DFT results

GGA-PBEsol predicts that a (100) slab of CePd2Si2 (thickness ~8 Å, Ca replacing the outermost Ce atoms) has a workfunction of 4.07 eV.